Q: What does PET-OMat-S (machine-learned potential) give for AlNi$_2$PtIr$_4$ [R-3m]?
A: The average volume per atom is 13.7 Å3/atom.